First-principles data

A Ga atom (neighbours O at 1.85, 1.86 and 1.87 Å; H at 1.56 Å; nearest metal In at 3.12 Å; 1.56 Å from the defect) at interstitial H (charge -1; as H on metal; nearest metals Ga at 1.6 Å, Zn at 2.6 Å, Ga at 2.8 Å, Zn at 2.9 Å and In at 3.0 Å) in non-crystalline In–Ga–Zn oxide with [In]:[Ga]:[Zn] = 1:2:1 was studied in r2SCAN ΔSCF (remark: not checked against measurements; a learned potential made the glass; usually not the lowest form at this charge; includes a lasting rearrangement of the glass; without the cell's charged background, about 0.2 eV higher per unit of positive charge), where its Ga 2p binding energy relative to the average for gallium in the defect-free film equals -0.59 eV. Within r2SCAN, In2O3 (Ia-3) doped with manganese to 9.5×10²⁰ cm⁻³ (3.12% of the indium sites) (r2SCAN cell dimensions of the dopant-free crystal, periodic neutral dopants on 6-coordinate sites with O ligands, local point group 2, spin-orbit effects excluded) (remark: not checked against measurements; another form is close in energy, and other methods may prefer it) is found to have a band centre of the majority-spin Mn d states in the conduction band above the VBM of 2.59 eV, a lower edge of the majority-spin Mn d band in the conduction band relative to the VBM of 2.57 eV, a maximum energy of the majority-spin Mn d-like conduction-band resonance above E_VBM of 2.62 eV, an occupation of the majority-spin Mn d level in the conduction band of 0.0 % and a localization on Mn of the majority-spin Mn d level in the CB of 58 %. interstitial O near the interface of SiO2 on the polar faces of Al0.25Ga0.75N (0.3 Å into the amorphous SiO2 from interface 2, the N face, (000-1), of Al0.25Ga0.75N against SiO2, bonded to 1 Ga + 1 O + 1 Si at charge +2, bonded to 1 Ga + 1 Si at charge -2) was studied in r2SCAN (remark: one site in one model; shallow levels aren't counted; the defect moves or rebonds away from this site; its depth differs with its charge), where its stable charge state at the VBM of Al0.25Ga0.75N equals 0.00 e and its stable charge state at the CBM of Al0.25Ga0.75N equals -2 e. An Al atom (bonded to 3 C, and to O of the surface) of intact adsorbed Al(tBu)3 on (101)-oriented α-cristobalite SiO2 with a single-silanol surface concentration of 4.9 × 10¹⁴ cm⁻² (coverage = 0.61/nm2) was studied in PBEsol ΔSCF on r2SCAN+rVV10 geometries (remark: not checked against measurements), where its core-level Al 2p3/2 binding-energy shift (relative to Al bonded to 3 C in gaseous Al(tBu)3) equals -1.13 eV. Within r2SCAN, a pair made of a Ti atom occupying a Ga lattice site and a vacancy on the O sublattice (Ti_Ga–V_O) in β-gallium(III) oxide (C2/m) (with the Ga site 6-coordinated by O (⟨d⟩ = 2.00 Å) and the O site 4-coordinated by Ga (⟨d⟩ = 2.01 Å), net spin moment 0 μ_B at q = +3, 1 μ_B at q = +2) (remark: one charge is never the lowest (negative U); the pair isn't bound at some charges; such energies were too low in their lab check) is found to have a vertical optical ionization energy, electron to the conduction band, initial charge state +2 of 1.67 eV. Within PBEsol, hexagonal tungsten carbide (P-6m2) (WC structure, sheared on the (11-22) plane in the [11-2-3] direction, all other stresses zero) (remark: the same calculation in r2SCAN missed its lab check) is found to have an ideal shear strength (first maximum of the true stress) of 58.0 GPa. Within PBEsol, the 16-formula-unit anatase TiO2 cell containing 1 substitutional Lu_Ti and 1 interstitial H_i (relaxed to zero stress, lowest-energy configuration sampled) (remark: the same calculation in r2SCAN+rVV10 missed its lab check; the rutile cell can't hold a distortion that may lower it; these methods wrongly put other TiO2 phases below rutile) is found to have an E − E_rutile of -49.6 meV per formula unit. A C atom (bonded to 3 F and C; one of 2 alike) of intact adsorbed hexafluoroacetylacetone (enol) on TiN(111), with a full layer of O in the places of the next N, and H on one O in three (coverage 1.08 per nm²) was studied in RPBE ΔSCF on r2SCAN+rVV10 geometries (remark: not checked against measurements; an idealized termination; a bond of the surface opens), where its core-level C 1s binding-energy shift (relative to C bonded to 3 F and C in gaseous Hhfac, a mean over 2 such atoms, after adding the adsorbate-free surface's work function) equals -3.56 eV. The reaction OH(surface) + 1/2 Br2(g) → Br(surface) + 1/2 O2(g) + 1/2 H2(g) on hydroxylated α-phase Al2O3(0001) with 15.3 bridging OH per nm², after replacing 10.2 OH per nm² with Br (periodic surface cell, 1.37 nm² in area) was studied in r2SCAN+rVV10 (remark: not checked against measurements; a rebuilt layer, which a real surface needn't reach), where its mean reaction energy between zero coverage and this coverage equals 2.45 eV. Within PBEsol ΔSCF on r2SCAN+rVV10 geometries, an O atom (in Cl2HHfO; bonded to H and Hf, and to Zr of the surface) of the adsorbed product of the step O-HfCl3* + H2O → O-HfCl2(OH)* + HCl (earlier: HfCl4 binds at O-H and loses Cl as HCl) on hydroxylated monoclinic ZrO2(001) surface (7.5 bridging OH/nm²) (coverage = 0.93/nm2) (remark: not checked against measurements; the product may have lower forms) is found to have a shift in O 1s core ionisation energy relative to oxygen attached to 2 H in H2O gas of -2.91 eV. Within RPBE on rescaled r2SCAN geometries, one additional B atom incorporated in an amorphous WSi2 matrix (in one cell, at the highest saddle of the easiest endless path, with nearby atoms Si 2.07, Si 2.10, Si 2.11, Si 2.16, W 2.18 Å away, without zero-point energy) (remark: not checked against measurements; a site's energy may be too low, if the glass itself settled; for H in metallic glasses such barriers are mostly above the measured ones; a learned potential made the glass) is found to have an activation barrier for diffusion of 1.68 eV. A Ga atom (bonded to 4 O; 2.32 Å from the defect) at interstitial H (charge +1; as a hydroxyl; nearest metals Ga at 2.3 Å, Ga at 2.4 Å, Ga at 2.7 Å, Ga at 2.9 Å and Ga at 3.0 Å) in amorphous GaZnO_x (Ga/Zn = 5/1) was studied in HSE06 on r2SCAN geometries (remark: such values missed their lab check; a learned potential made the glass), where its quadrupole interaction constant C_Q of the ⁷¹Ga nucleus equals 19.4 MHz. Within r2SCAN-D4//ωB97X-D3(BJ), the gas-phase dissociative ionization e⁻ + PdF(acac) → Pd(acac)⁺ + F + 2 e⁻ (acac: acetylacetonato) (remark: not checked against measurements) is found to have an E_th (thermochemical, 0 K) of 11.06 eV. extra Si atom at an interstitial site near the SiO2/Si3N4 interface (2.4 Å into the amorphous Si3N4 from interface 1, bonded to 2 N + 1 O + 1 Si at charge +2, bonded to 2 N + 1 Si at charge -2, Fermi level at the VBM of amorphous Si3N4, against Si) was studied in r2SCAN (remark: one site in one model; includes a wider rearrangement of the stack; the defect moves or rebonds away from this site; its depth differs with its charge; not checked against measurements), where its E^f (q = -1) equals 4.25 eV and its E^f (q = -2) equals 6.94 eV. Within HSE06, an In vacancy near the interface of pseudomorphic In0.5Ga0.5As on InP(001) (3.7 Å into the InP from interface 1, at a site bonded to 4 P) (remark: one site in one model; a metastable level; this method missed its lab check) is found to have a Franck–Condon (vertical) charge transition level, -2 → -3, above the In0.5Ga0.5As valence band edge of 0.87 eV, a relaxation energy after the vertical transition from charge -2 to -3 of 0.38 eV, a Franck–Condon (vertical) charge transition level, -3 → -2, above the In0.5Ga0.5As valence band edge of 0.29 eV, a relaxation energy after the vertical transition from charge -3 to -2 of 0.19 eV and a 1D configuration coordinate offset ΔQ, charge states -2/-3 of 4.7 amu^½ Å. The recoil ejection of HfF from the surface of amorphous HfO2 slab, bare before O was replaced by 2 F at 7.5 per nm² (8.571 eV recoil of HfF as a whole along the outward surface normal, 6 Hf-F bonds to the surface, Hf 1.82 Å below the highest atom, 1.19 nm² cell, 0 K, single trajectory, departing fragment = kicked atoms plus any ligands still attached, minus any atoms that broke away) was studied in r2SCAN molecular dynamics (remark: may be off, as the trajectory didn't conserve energy well; a learned potential made the glass), where its μ of the departing fragment within its integration spheres at 344.33 fs equals 0.00 μ_B and its μ of the departing fragment within its integration spheres at 425.33 fs equals 0.00 μ_B.